We ran rev-vdW-DF2 on Ti2Pt6Cu3Ag in Cm (remark: doubtful: it includes the strain energy of another functional's geometry) and found that its E_mix (ref. TiPt3Ag2 and TiPt3Cu2, both Cmmm) is 14.66 meV per atom.
When the Ga4MgSr(10-10) surface in P6/mmm (thickness t = 11.8 Å) is calculated with r2SCAN, the surface energy is 0.81 J m-2.
When the chalcopyrite CdSiSb2(110) surface (thickness t = 4.5 Å) is calculated with TASK, the conduction band minimum below the vacuum level is 4.21 eV.
When the Bi(Ti) defect in LiNbO3-type TiZnO3 in R3c (on 1 of 8 sublattice sites) is calculated with SCAN+rVV10 (remark: doubtful: it includes the strain energy of another functional's geometry), the substitution energy is 8.40 eV.